Computed values

Within MACE-MPA-0 (machine-learned potential), FeCoB2 (Pmc21) is found to have an energy of formation of -0.37 eV per atom.
Si3Sn2Ge (Cm) was studied in DFT-PBE, where its energy of formation equals 0.11 eV per atom.